With r2SCAN-L, we obtain for KTlZn2As2 (potassium thallium zinc arsenide) (space group P-3m1) (on the lattice of KTlZn2P2) an average electron effective mass of 0.34 m0.
With DFT-PBEsol, we obtain for NbCo2Cu intermetallic (space group I4/mmm) (on the lattice of MoCo2Cu) a density of electronic states g(E) within roughly 0.2 eV on either side of the Fermi level of 0.951 states/eV per atom, a Fermi velocity averaged over the Fermi surface of 2.703 10⁵ m/s and a max. atomic spin moment ms of 0.000 μB.
Calculations on Ir7Sn intermetallic (space group Fm-3m) with DFT-PBEsol yield a ΔEf of 0.02 eV per atom.
Calculations on MoRu5 (space group Cmmm) with vdW-DF2 yield a density of electronic states g(E) within roughly 0.2 eV on either side of the Fermi level of 1.299 states/eV per atom.
Calculations on TiSi4C5 (space group R3m) (+1% uniaxial strain along [1-100]) with DFT-r2SCAN yield a V/N of 10.9 A^3/atom.
Calculations on C3H5AuClN (space group P21/m) with r2SCAN+D3(BJ) (remark: doubtful) yield an average electron effective mass of 2.34 m0.
With PET-OMat-S (machine-learned potential), we obtain for Ba2Mg2Sb3 (barium magnesium antimonide) (space group C2/m) a frequency of the lowest Γ-point optical mode (negative values denote imaginary frequencies) of 43.63 1/cm.
With DFT-PBEsol, we obtain for FeCoPtNi intermetallic (space group P2/m) (+2% biaxial strain in the (100) plane) (remark: doubtful) a strain-induced change in total energy of 12.70 meV/atom.